DFT results

ωB97X-D3(BJ) predicts that gas-phase silyl group transfer between MoO$_2$Br$_2$ and SiH$_4$ producing MoO$_2$(SiH$_3$)Br and HBr has a first reactant's reacting Mo–Br bond length of 2.38 angstrom, a Mo–Br Mayer bond order in the first reactant (reacting bond) of 1.03, a q(Mo) (Hirshfeld, reactant 1) of 0.83 e, a length of the reacting H–Si bond in the second reactant of 1.48 angstrom and a BO_Mayer(H–Si) of the reacting bond in reactant 2 of 0.96.
ωB97X-V gives an intermediate complex in the ligand exchange MoBr$_4$ + BH$_3$ → MoHBr$_3$ + BH$_2$Br in the gas phase (S = 1, with both the original and the newly formed bonds) a scissile Mo–Br bond distance of 2.75 angstrom, a Mo-Br Mayer bond order (bond broken by the reaction) of 0.43, a scissile B–H bond distance of 1.28 angstrom, a B-H Mayer bond order (bond broken by the reaction) of 0.67, a d(Mo–H) for the bond formed by the reaction of 1.94 angstrom and a Mayer bond order for the molybdenum–hydrogen bond established in the course of the reaction of 0.28.
ωB97X-D3(BJ) predicts that gaseous MoBr2(CO)⁺ (quartet, cation of: dibromo(carbonyl)molybdenum) has a distance from the molybdenum centre to a ligand bromine atom of 2.327 angstrom, a Mo–C distance of 2.099 angstrom, a θ_Br-Mo-Br of 119 degrees and an angle subtended at Mo by Br and C of 98 degrees.
ωB97X-D3(BJ) gives the transition state of the gas-phase insertion MoO2Br2 + SiH2 → MoO2(SiH2Br)Br (singlet path, step 2 of 2) a scissile Mo–Br bond distance of 2.90 angstrom, a Mo-Br Mayer bond order (bond broken by the reaction) of 0.33, a d(Mo–Si) for the bond formed by the reaction of 2.51 angstrom, a Mayer bond order for the molybdenum–silicon bond established in the course of the reaction of 0.90, a d(Si–Br) for the bond formed by the reaction of 2.27 angstrom and a Mayer bond order for the silicon–bromine bond established in the course of the reaction of 0.97.
ωB97X-D3(BJ) predicts that the pre-reactive complex for MoO$_2$Br$_2$ + cyclo-(OSiH$_2$OSiH$_2$OSiH$_2$OSiH$_2$) → MoO$_2$(OSiH$_2$OSiH$_2$OSiH$_2$OSiH$_2$Br)Br (gas phase) (singlet; second reactant: a molecular model of a siloxane ring of four Si; surface modeled: silica) has a scissile Mo–Br bond distance of 2.39 angstrom, a Mo-Br Mayer bond order (bond broken by the reaction) of 1.08, a scissile Si–O bond distance of 1.65 angstrom, a Si-O Mayer bond order (bond broken by the reaction) of 1.03, a d(Mo–O) for the bond formed by the reaction of 2.92 angstrom and a Mayer bond order for the molybdenum–oxygen bond established in the course of the reaction of 0.09.
ωB97X-D3(BJ) gives the pre-reactive complex for MoO$_2$Br$_2$ + cyclo-(OSiH$_2$OSiH$_2$) → MoO$_2$(OSiH$_2$OSiH$_2$Br)Br (gas phase) (singlet; second reactant: a molecular model of a siloxane ring of two Si; surface modeled: silica) a scissile Mo–Br bond distance of 2.50 angstrom, a Mo-Br Mayer bond order (bond broken by the reaction) of 0.86, a scissile Si–O bond distance of 1.73 angstrom, a Si-O Mayer bond order (bond broken by the reaction) of 0.79, a d(Mo–O) for the bond formed by the reaction of 2.16 angstrom and a Mayer bond order for the molybdenum–oxygen bond established in the course of the reaction of 0.28.
ωB97X-D3(BJ) predicts that the entrance-channel complex of the gas-phase MoO$_2$Br$_2$ + H → MoO$_2$Br + HBr abstraction (spin doublet) has a scissile Mo–Br bond distance of 2.49 angstrom, a Mo-Br Mayer bond order (bond broken by the reaction) of 0.76, a d(H–Br) for the bond formed by the reaction of 1.88 angstrom and a Mayer bond order for the hydrogen–bromine bond established in the course of the reaction of 0.32.
ωB97X-D3(BJ) predicts that the gas-phase reaction MoO2Br2 + Si(NH2)(OSiH3)3 → MoO2(NH2)Br + SiBr(OSiH3)3 (second reactant: a molecular model of an amino group on oxide; surface modeled: silicon oxynitride) has a first reactant's reacting Mo–Br bond length of 2.38 angstrom, a Mo–Br Mayer bond order in the first reactant (reacting bond) of 1.03, a q(Mo) (Hirshfeld, reactant 1) of 0.83 e, a length of the reacting Si–N bond in the second reactant of 1.70 angstrom, a BO_Mayer(Si–N) of the reacting bond in reactant 2 of 1.31 and a Si Hirshfeld charge (reaction site, second reactant) of 0.58 e.
ωB97X-D3(BJ) gives the reactant-side complex (MoO$_2$Br$_2$ + Si(NH$_2$)(OSiH$_3$)$_3$ → MoO$_2$(NH$_2$)Br + SiBr(OSiH$_3$)$_3$, gas phase) (singlet; second reactant: a molecular model of an amino group on oxide; surface modeled: silicon oxynitride) a scissile Mo–Br bond distance of 2.50 angstrom, a Mo-Br Mayer bond order (bond broken by the reaction) of 0.93, a scissile Si–N bond distance of 1.76 angstrom, a Si-N Mayer bond order (bond broken by the reaction) of 1.06, a d(Mo–N) for the bond formed by the reaction of 2.36 angstrom and a Mayer bond order for the molybdenum–nitrogen bond established in the course of the reaction of 0.41.
ωB97X-D3(BJ) gives the gas-phase reaction MoO2Br2 + HOSiH2OSiH2OH → MoO2(OSiH2OSiH2OH)Br + HBr (second reactant: a molecular model of a pair of neighbouring silanols; surface modeled: silica) a first reactant's reacting Mo–Br bond length of 2.38 angstrom, a Mo–Br Mayer bond order in the first reactant (reacting bond) of 1.03, a q(Mo) (Hirshfeld, reactant 1) of 0.83 e, a H-O distance (shorter reacting bond in the second reactant) of 0.96 Å, a H-O Mayer bond order (shorter reacting bond in the second reactant) of 0.94 and a H-O distance (longer reacting bond in the second reactant) of 0.97 Å.
ωB97X-D3(BJ) gives the MoBr$_3$···HBr complex in the exit channel of the gas-phase abstraction reaction between MoBr$_4$ and atomic hydrogen (spin quartet) a scissile Mo–Br bond distance of 2.74 angstrom, a Mo-Br Mayer bond order (bond broken by the reaction) of 0.39, a d(H–Br) for the bond formed by the reaction of 1.43 angstrom and a Mayer bond order for the hydrogen–bromine bond established in the course of the reaction of 0.94.